RPBE//rev-vdW-DF2 run on Mo(PF2)(ads) → Mo(ads) + PF2(ads) on Mo(110) (remark: the saddle has no imaginary mode on a rigid slab) finished: activation barrier from the adsorbed reactant = 0.22 eV
RPBE//rev-vdW-DF2 run on CH3C(C)CC(CH2)CH2(ads) → CH3C(C)CC(CH)CH2(ads) + H(ads) on the Ru(10-15) surface finished: activation barrier from the adsorbed reactant = 0.66 eV
rev-vdW-DF2 run on CH3CH2OH(ads) → CH3CHOH(ads) + H(ads) on the Rh(111) surface (remark: this method missed its lab check) finished: activation barrier from the adsorbed reactant = 0.68 eV, energy of the transition state relative to the gas-phase reactant = -0.08 eV
rev-vdW-DF2 run on bond-breaking step CH3OH* → CH2OH* + H* on fluorine-precovered iridium (111), 3.9 F nm⁻², periodic surface cell of 1.03 square nanometres (remark: this method missed its lab check on clean surfaces' barriers) finished: activation barrier from the adsorbed reactant = 0.80 eV, reverse activation barrier from the separately adsorbed products = 0.83 eV, energy of the transition state less that on the clean surface, both relative to the gas = -0.76 eV